| Compound | Space group | Case | experiment | Theory | Remark | Result |
|---|---|---|---|---|---|---|
| La₈As₃P₃N | R3̄m | neutral V_La (6-fold site), 30-atom cell, from the pure elements | - | DFT-HSE06 | doubtful: it includes the strain energy of another functional's geometry | E_form 5.6 eV |
| (112̄0) SrLaPt₂P₂ surface | P3̄m1 | 8.3 Å film | - | DFT-r2SCAN | - | specific surface energy 1.2 J/m² |
| Ta (tantalum metal) | Im3̄m | (3 1 1) surface plane, 6.4 Å film | Ta (Im-3m): mean surface energy = 2.5 J/m² (solid at melting point) | vdW-DF2 | doubtful: it includes the strain energy of another functional's geometry | specific surface energy 2.3 J/m² |
| (0 1 0) Cd₄HgSeTe₄ surface | Cm | 4.5 Å film | - | DFT-HSE06 | - | specific surface energy 0.2 J/m² |
| (0 1 0) MgCd₂STe₂ surface | Imm2 | 19.9 Å film | - | HISS | - | theoretical bandgap 2.4 eV |
| LiNbO3-type zinc tin trioxide | R3c | Pd_Zn, 1 in 8 | - | DFT-PBEsol | - | cell spin magnetic moment 1.926 Bohr magnetons; maximum site-projected spin moment 1.158 Bohr magnetons |
| NbW2 | P21/m | - | - | DFT-r2SCAN | - | unit cell dimension a 3.204 Å; unit-cell parameter b 4.529 Å; unit-cell edge length c 7.010 Å; crystallographic density Dx 15.45 g/cm³; mean nearest-neighbour distance 2.738 Å; avg. distance from Nb to its 8 NNs 2.794 Å |
| In3Al3N4P2 | P1 | Ge substituting for P (next to 4 Al), 1 in 4 | - | r2SCAN+D3(BJ)-ATM | doubtful: the moment doesn't fit the electron count, so bands are partly filled on this k-mesh | cell spin magnetic moment 0.562 Bohr magnetons; maximum site-projected spin moment 0.093 Bohr magnetons |
| Be₂SSe | I4̄2d | Br_S, 1 in 8 | - | DFT (LDA) | doubtful: it includes the strain energy of another functional's geometry | energy of substitution 2.5 eV |
| Ba₆PdN | C2/m | - | - | PET-OMAD-S (machine-learned potential) | - | E_form -0.3 eV per atom |
| Rb₄I₇Cl | Amm2 | - | - | r2SCAN+rVV10 | - | me* 0.75 m₀ |
| KNaHg₂Br₆ | R3̄ | neutral V_Br, 40-atom cell | - | DFT-r2SCAN | - | mean radial displacement of the defect's first coordination shell (positive outward) 0.216 Å; largest host-atom relaxation distance 1.156 Å |